Computed values

HSE03 predicts that Se₃S₅ [P1] (remark: doubtful) has a harmonic mean of the directional hole effective masses of 0.872 m0.

DFT (PBEsol) predicts that Be₆Hg₂MgZn₃Te₁₂ [Cm] has a harmonic mean of the directional hole effective masses of 0.434 m0 and a mixing enthalpy with respect to P3m1 Be₃HgZn₂Te₆ and P3m1 Be₃HgMg₂Te₆ of 2.626 meV/atom.

mTASK gives Sr₅O₄ [I4/m] a harmonic mean of the directional hole effective masses of 0.723 m0.

r2SCAN+D3(BJ)-ATM gives ScCuSeS [Cm] a harmonic mean of the directional hole effective masses of 0.415 m0, a frequency of the highest optical mode at Γ in the computed cell of 352.2 cm⁻¹ and a mixing enthalpy with respect to P3m1 ScCuSe₂ and P3m1 ScCuS₂ of 3.021 meV/atom.

DFT (PBEsol) gives Ag₂CdSiS₄ [I-42m] a harmonic mean of the directional hole effective masses of 0.877 m0, a VRH shear modulus G of 18.32 GPa, a Young's modulus (Voigt–Reuss–Hill average) of 50.48 GPa, an elastic constant C11 of 84.95 GPa and an elastic constant C12 of 61.91 GPa.

TASK predicts that a 2D slab of Te₂Se [P6₃mc] (2 layers) has a harmonic mean of the directional hole effective masses of 0.936 m0.

DFT (r2SCAN) predicts that Cs₃TaS₂Se₂ [Fmm2] (remark: doubtful) has a harmonic mean of the directional hole effective masses of 2.070 m0.

DFT (r2SCAN) gives LiCuAl₂Se₄ [I-42m] (remark: doubtful) a harmonic mean of the directional hole effective masses of 0.786 m0.

rev-vdW-DF2 predicts that a 2D slab of GeBiSbTe₄ [C2/m] (2 layers) has a harmonic mean of the directional hole effective masses of 0.264 m0.

DFT (PBEsol) predicts that KSeO₄F [P-1] (remark: doubtful) has a harmonic mean of the directional hole effective masses of 7.180 m0.

r2SCAN+D3(BJ) predicts that a sheet of InGaS2 [P63mc] (2 layers) (remark: doubtful) has a harmonic mean of the directional hole effective masses of 4.140 m0.

vdW-DF-cx predicts that Sr8BiSb2AsBr4 [Pm] has a harmonic mean of the directional hole effective masses of 0.519 m0.

r2SCAN+D3(BJ)-ATM predicts that InAlS3 [C2/m] has a harmonic mean of the directional hole effective masses of 2.401 m0.

r2SCAN+rVV10 predicts that a 2D slab of PbO (lead(II) oxide) [P6₃mc] (4 layers) has a harmonic mean of the directional hole effective masses of 2.651 m0.

hybrid DFT (HSE06) gives K₂AgBr₅ [I4mm] a harmonic mean of the directional hole effective masses of 0.320 m0.

DFT (LDA) predicts that Sn₂Pt₂SSe₇ [Cm] has a harmonic mean of the directional hole effective masses of 0.311 m0.

DFT (LDA) gives ordered PbS₀.₆Se₀.₄ [C2/m] (remark: doubtful: the gap is so narrow that the bands may be inverted) a harmonic mean of the directional hole effective masses of 0.106 m0.

DFT (PBEsol) predicts that Al2SSe2 [Imm2] has a harmonic mean of the directional hole effective masses of 1.156 m0, a VRH shear modulus G of 20.12 GPa, a Young's modulus (Voigt–Reuss–Hill average) of 49.57 GPa, a VRH Poisson's ratio of 0.232 and a polycrystalline P-wave velocity of 4.100 km/s.

DFT (r2SCAN) gives Ba₂SnP₂ [P2₁/c] a harmonic mean of the directional hole effective masses of 0.592 m0.

DFT (PBEsol) gives C16N8H48Br3Cl [P1] (remark: doubtful) a harmonic mean of the directional hole effective masses of 3.051 m0.

DFT (r2SCAN) predicts that rhombohedral lanthanum gallate (remark: doubtful) has a harmonic mean of the directional hole effective masses of 1.309 m0.

DFT (LDA) gives LaYGa2O6 [R32] a harmonic mean of the directional hole effective masses of 1.552 m0 and a frequency of the highest optical mode at Γ in the computed cell of 725.9 cm⁻¹.

r2SCAN+D3(BJ) gives a 2D slab of ordered GaSe₀.₅S₀.₅ [R3m] (1 layer) a harmonic mean of the directional hole effective masses of 3.127 m0.

DFT (LDA) predicts that ZnAlAsS [R3m] has a harmonic mean of the directional hole effective masses of 0.256 m0.